Computed values

Compound, Symmetry, Method, DOS within ~0.4 eV of EF [states/eV per atom]
Hf4GaSi, I422, HISS, 0.462